First-principles data

With ωB97M-V//r2SCAN+rVV10, we obtain for the reaction Al(OCH3)* + F* + Si(CH3)3(OCH3)(g) → Al(OCH3)2* + SiF(CH3)3(g) at a top Al atom (originally bonded to 3 F and 3 O) on fluorinated α-Al$_{2}$O$_{3}$(0001) with 10.2 F/nm² (for a reconstructed variant of the surface, lateral cell area 1.37 nm²) (remark: not checked against measurements; the starting site has a lower form; the surface has many rebuilt forms, and lower ones may exist) an energy of reaction for ligand uptake of -0.71 eV.

Calculations on the reaction Zr(NH2)2* + F* + NH3(g) → Zr(NH2)3* + HF(g) at a top Zr atom (originally bonded to 6 F) on β-ZrF$_{4}$(100) surface (1.54 nm² supercell) with ωB97M-V//r2SCAN+rVV10 (remark: not checked against measurements; a state may be metastable) yield an energy of reaction for ligand uptake of 0.98 eV.

With rev-vdW-DF2//r2SCAN+rVV10, we obtain for the reaction Zr(acac)* + F* + Hacac(g) → Zr(acac)2* + HF(g) at the added Zr atom (originally bonded to 6 F) on β-phase ZrF$_{4}$(100) with a single added ZrF$_{4}$ unit (1.54 nm² supercell) (remark: not checked against measurements) an energy of reaction for ligand uptake of -0.47 eV.

Calculations on the reaction HfCl* + F* + HCl(g) → HfCl2* + HF(g) at a top Hf atom (originally bonded to already come out onto the surface, 6.3 Å from its site, and has 6 F) on fluorinated monoclinic HfO$_{2}$(-111) surface at a F coverage of 18.3 nm⁻² (for a reconstructed variant of the surface, lateral cell area 1.31 nm²) with r2SCAN+rVV10 (remark: not checked against measurements; the surface has many rebuilt forms, and lower ones may exist; the surface is metastable, as it has a lower form) yield an energy of reaction for ligand uptake of 0.25 eV.

With rev-vdW-DF2//r2SCAN+rVV10, we obtain for the reaction AlCl* + F* + HCl(g) → AlCl2* + HF(g) at a top Al atom (originally bonded to 4 F and 2 O) on amorphous AlOF (in a rebuilt form of the surface, 1.39 nm² cell) (remark: not checked against measurements; a state may be metastable; one site of one small amorphous model) an energy of reaction for ligand uptake of 0.45 eV.

With r2SCAN+rVV10, we obtain for the reaction Hf* + F* + H(Me2amd)(g) → Hf(Me2amd)* + HF(g) (Me2amd = N,N'-dimethylacetamidinate) at the added Hf atom (originally bonded to 6 F) on HfF$_{4}$(100) with an extra HfF$_{4}$ formula unit (1.52 nm² supercell) (remark: not checked against measurements) an energy of reaction for ligand uptake of -0.61 eV.

With HSE06-D3(BJ)//r2SCAN+rVV10, we obtain for the reaction ZnCl* + F* + HCl(g) → ZnCl2* + HF(g) at the added Zn atom (originally bonded to 5 F) on ZnF$_{2}$(110) with an extra ZnF$_{2}$ formula unit (1.65 nm² supercell) (remark: not checked against measurements) an energy of reaction for ligand uptake of -0.45 eV.

Calculations on the reaction Ga* + Hhfac(g) → Ga(hfac)* + H* (on O) at a top Ga atom (originally bonded to 3 O) on clean (010)-oriented β-Ga$_{2}$O$_{3}$ slab (1.37 nm² supercell) with RPBE//r2SCAN+rVV10 (remark: not checked against measurements; the surface is metastable, as it has a lower form) yield an energy of reaction for ligand uptake of -1.09 eV.

Calculations on the reaction YCl2* + F* + HCl(g) → YCl3* + HF(g) at a top Y atom (originally bonded to 8 F) on YF$_{3}$ (010) (1.66 nm² supercell) with r2SCAN+rVV10 (remark: not checked against measurements) yield an energy of reaction for ligand uptake of 0.15 eV.

With HSE06-D3(BJ)//r2SCAN+rVV10, we obtain for the reaction Zn* + Cl* + C2H6(g) → Zn(C2H5)* + HCl(g) at a top Zn atom (originally bonded to 4 Cl) on δ-phase ZnCl$_{2}$(100) (1.82 nm² supercell) (remark: not checked against measurements) an energy of reaction for ligand uptake of 2.23 eV.

Calculations on the reaction Ti(hfac)2* + Hhfac(g) → Ti(hfac)3* + H* (on O) at a top Ti atom (originally bonded to 5 O) on bare anatase TiO2(101) (1.55 nm² cell) with HSE06-D3(BJ)//r2SCAN+rVV10 (remark: not checked against measurements; a state may be metastable; crowded by its periodic images; the last uptake includes an O atom's return to its site) yield an energy of reaction for ligand uptake of -1.05 eV.

With r2SCAN+rVV10, we obtain for the reaction Sc(OCH3)* + F* + Si(CH3)3(OCH3)(g) → Sc(OCH3)2* + SiF(CH3)3(g) at a top Sc atom (originally bonded to 5 F) on ScF3(100) at its fivefold site (1.62 nm² cell) (remark: not checked against measurements) an energy of reaction for ligand uptake of -0.01 eV.